TlKO2 (Fd-3m, no. 227)
functional: PET-OMat-S (machine-learned potential)
lowest optical phonon at the zone centre (negative if imaginary): -170.7 cm⁻¹

ordered Hf0.75Zr0.25C (P4/mmm, no. 123), keeping the Hf3TiC4 lattice
functional: DFT (PBEsol)
lowest optical phonon at the zone centre (negative if imaginary): 117.5 cm⁻¹

SnHfO4 (Cmmm, no. 65)
functional: DFT (PBEsol)
lowest optical phonon at the zone centre (negative if imaginary): 119.2 cm⁻¹
mean electronic relative permittivity: 4.523
long-wavelength refractive index (mean over directions): 2.127

VMoN2 (R-3m)
functional: PET-OMAD-S (machine-learned potential)
lowest optical phonon at the zone centre (negative if imaginary): 94.94 cm⁻¹

AuNaO2 (C2/m, no. 12)
functional: DFT (PBE)
lowest optical phonon at the zone centre (negative if imaginary): 101.4 cm⁻¹

ZnHgSTe (R3m, no. 160), pressure: 8 GPa
functional: PET-MAD-S 1.6 (machine-learned potential)
lowest optical phonon at the zone centre (negative if imaginary): 28.08 cm⁻¹

AgKI2 (P-3m1, no. 164)
functional: PET-MAD-S 1.6 (machine-learned potential)
lowest optical phonon at the zone centre (negative if imaginary): 50.38 cm⁻¹

TiSnBa2O6 (P4/mmm, no. 123), +3% biaxial strain parallel to (001)
functional: DFT (PBE)
lowest optical phonon at the zone centre (negative if imaginary): -288.0 cm⁻¹

HfWO5 (I4mm)
functional: MACE-MPA-0 (machine-learned potential)
lowest optical phonon at the zone centre (negative if imaginary): -130.9 cm⁻¹

In4PAs2Sb (Cm, no. 8)
functional: PET-OMat-S (machine-learned potential)
lowest optical phonon at the zone centre (negative if imaginary): 37.07 cm⁻¹

PbLi2 (Fd-3m, no. 227)
functional: DFT-LDA
lowest optical phonon at the zone centre (negative if imaginary): -78.86 cm⁻¹

MoNbTaC3 (Imm2, no. 44)
functional: PET-OMat-S (machine-learned potential)
lowest optical phonon at the zone centre (negative if imaginary): 82.18 cm⁻¹